zircon-type hafnium orthosilicate, phosphorus replacing silicon paired with a vacancy on the hafnium sublattice, charge -1, atom: P with 4 O at 1.50 to 1.56 Å, part of the defect | PBEsol ΔSCF on r²SCAN geometries (remark: such values missed their lab check, which had only other elements) | P 2p BE shift referenced to the phosphorus-on-silicon defect with charge +1: -1.10 eV
Br-doped ZnTe (F-43m, 5.6×10²⁰ cm⁻³, 3.12% of Te sites substituted), periodic array of neutral dopants, at the undoped r2SCAN+rVV10 lattice | r2SCAN (remark: the same calculation in HSE06 missed its lab check) | SOC-induced change in the optical effective mass (undoped host, rigid-band approximation, same electron concentration): 1 %
hydrogen interstitial defect in a-In-Sc-O, In/Sc = 5/1 | HSE06 (remark: a learned potential made the glass; not checked against measurements; some of its traps are shallow in r2SCAN, and may ionise in a larger cell) | standard deviation across sites of the energy of a hydroxyl next to two trapped electrons relative to the hydride in charge state -1: 0.48 eV
a-Ga2O3, O atom (of a hydroxyl; neighbours Ga at 1.87 Å (which has 4 O), Ga at 1.98 Å (5 O); H at 0.967 Å; 0.97 Å from the defect) at interstitial H (charge +1; as a hydroxyl; nearest metals Ga at 2.4 Å, Ga at 2.4 Å, Ga at 2.8 Å, Ga at 3.0 Å and Ga at 3.3 Å), 1 eV broadening, energy scale calibrated to ZnO's measured peak | LAK with a full core hole on r²SCAN geometries (remark: not checked against measurements; a learned potential made the glass) | σ_peak (O K-edge absorption, 1st of 3 peaks): 1.54 Mb | O K-edge XAS intensity at the top of peak 2 of 3 (as a cross section): 0.93 Mb | peak absorption cross section σ_peak at the oxygen K edge (3rd peak out of 3): 0.73 Mb
near-interface Ga vacancy with 3 added H in an amorphous SiO2/amorphous InGaZnO4 stack, 2.6 Å into the amorphous InGaZnO4 from interface 1 | r2SCAN (remark: one site in one model; includes a wider rearrangement of the stack; not checked against measurements) | E_reaction (passivation, H2 reservoir) at EF = E_midgap of amorphous InGaZnO4, negative for exothermic: -6.59 eV
α-cristobalite SiO2(101) with 4.9 single silanols per nm², surface O atom (bonded to Si, and to Sb of the adsorbate; 0.4 Å below the adsorbate-free surface's top heavy atom) beside the adsorbed product of the step O-Sb(NMe2)2* + H2O → O-Sb(NMe2)(OH)* + HNMe2 (earlier: Sb(NMe2)3 binds at O-H and loses NMe2 as HNMe2), coverage 0.61 per nm² | r²SCAN+rVV10 (remark: the product may have lower forms) | O-Si bond distance: 1.61 Å | surface–adsorbate O–Sb bond length: 1.95 Å
amorphous Hf2Si2O5N2, reaction Si-O + H2 → Si-H + H-O of one molecule with one Si-O bond, at one 1.59 Å bond picked as typical, with the attacked Si bonded to 2 O and 2 N, and the leaving O to 1 Si and 1 Hf at an angle of 171° to the bond, in the product | r²SCAN+rVV10 (remark: a learned potential made the glass; the attacked bond doesn't fully break) | distance of the departing oxygen atom from the attacked silicon atom: 1.79 Å | distance of the molecule's attacking hydrogen atom from the attacked silicon atom: 1.51 Å | distance between the attacking H of the molecule and the transferred H: 3.11 Å | distance of the transferred hydrogen atom from the leaving oxygen atom: 0.98 Å
vapor-phase conversion of SiHCl3 and SnCl4 into SiCl4 and SnHCl3 by exchange of ligands | PW6B95-D3(BJ)//ωB97X-D3(BJ) (remark: not checked against measurements) | ΔH_rxn at 298 K: -17.0 kJ mol⁻¹
w-AlN(0001) capacitor (Cr(111) electrodes, shorted, V = 0), 8 cation planes thick, bcc Cr strained to fit the film, abrupt single-domain model, at the interface that the polarization points toward | r²SCAN+rVV10 (remark: not checked against measurements; an electrode reconstructed; the film reconstructed here) | N(film)–Cr(electrode) contacts per unit interface area: 5.1 per nm² | d_min(N_film–Cr_electrode): 2.24 Å | average contact length d_avg from nitrogen in the film to chromium in the electrode: 2.27 Å | Al(film)–Cr(electrode) contacts per unit interface area: 32.6 per nm² | d_min(Al_film–Cr_electrode): 2.44 Å | average contact length d_avg from aluminum in the film to chromium in the electrode: 2.71 Å
N* on Si-terminated NbSi2(10-12) pre-covered with 2.0 N nm⁻², 1.53 nm² cell | rev-vdW-DF2 (remark: this method missed its lab check on clean surfaces; the surface itself rearranges; the search may have missed a lower arrangement of the layer) | formation energy ΔEf with respect to gaseous NH3 and H2: -0.34 eV | ΔΔE_ads vs. clean surface (positive = weaker binding): 0.06 eV
gaseous Sb(CF3)3, name: tris(trifluoromethyl)antimony | binary-encounter-Bethe (BEB) theory on G0W0 levels//ωB97X-D3(BJ) (remark: not checked against measurements) | electron-impact total ionization cross section (TICS) at 100 eV: 18.3 Å² | electron-impact total ionization cross section (TICS) at 200 eV: 16.6 Å² | electron-impact total ionization cross section (TICS) at 500 eV: 10.9 Å² | electron-impact total ionization cross section (TICS) at 1000 eV: 6.95 Å²
reaction Rh(CH2CHCH2)(CO)2* → Rh(CH2CHCH2)(CO)* + CO* on Si-terminated MnP-type RhSi(011) (axes b < a < c) precovered with 7.6 I per nm², 1.58 nm² cell | harmonic transition-state theory on optB88-vdW//rev-vdW-DF2 (remark: the same calculation in rev-vdW-DF2 missed its lab check on clean surfaces' barriers; an adsorbed state may be short-lived; may be too fast, as any rise to the separated fragments isn't counted) | log10(k1/s⁻¹), forward step, T = 200 °C: 2.1 | log10(k1/s⁻¹), forward step, T = 300 °C: 4.1 | log10(k1/s⁻¹), forward step, T = 400 °C: 5.6
cubic Y2O3 [Ia-3], Al on Y's site next to Zr on Y's site, charge +1, on the Y site with 6 O at 2.28 Å and the Y site with 6 O at 2.25 to 2.33 Å | r2SCAN (remark: such values missed their lab check, which had only other elements) | initial-state Y 3d core-level shift (CLS) in binding energy vs. pristine bulk, mean over 2 atoms 2.9 Å from the defect centre: 0.41 eV | Y 3d binding energy shift relative to defect-free bulk in the initial-state approximation (single atom 3.9 Å from the defect centre): 0.61 eV | Y 3d binding energy shift relative to defect-free bulk in the initial-state approximation (single atom 4.2 Å from the defect centre): 0.43 eV | Y 3d binding energy shift relative to defect-free bulk in the initial-state approximation (single atom 4.6 Å from the defect centre): 0.35 eV
gaseous CoF3, name: cobalt trifluoride | binary-encounter-Bethe (BEB) theory on G0W0 levels//ωB97X-D3(BJ) (remark: not checked against measurements) | electron-impact total ionization cross section (TICS) at 200 eV: 6.35 Å² | electron-impact total ionization cross section (TICS) at 500 eV: 4.42 Å² | electron-impact total ionization cross section (TICS) at 1000 eV: 2.89 Å²
gas-phase dissociative electron attachment e⁻ + Pt(CO)2(py) → Pt(CO)(py)⁻ + CO, py: pyridine | B2GP-PLYP-D3(BJ)//ωB97X-D3(BJ) (remark: not checked against measurements) | thermochemical threshold at 0 K: -0.09 eV
silicon vacancy close to the interface between a SiO2 overlayer and 4H-SiC(11-20), 3.8 Å into the 4H-SiC from interface 1, at a site bonded to 4 C | HISS (remark: one site in one model; the same calculation in HSE06 missed its lab check) | defect effective U parameter centered on charge state -2: 0.48 eV | defect effective U parameter centered on charge state -3: 0.60 eV